DFT results

In3PAsSb (space group P3m1), (11-20) surface, 8.9 Å film | PBE+D3 | calculated bandgap energy 0.90 eV
Hf3Se5S, arsenic replacing sulfur in a sheet, sublattice concentration 1/4 | optB88-vdW (remark: doubtful) | E_vac − E_F 6.01 eV
rock-salt ScN, neutral scandium vacancy defect, 32-atom supercell, N-rich conditions | PET-OMat-S (machine-learned potential) | formation energy E_f 4.99 eV
(11-20) wurtzite SiC surface, hydrogen-terminated film, 9.3 Å thick | r2SCAN+D3(BJ) (remark: doubtful: it includes the strain energy of another functional's geometry) | surface formation energy with respect to the bulk and H2 molecules 0.163 J m-2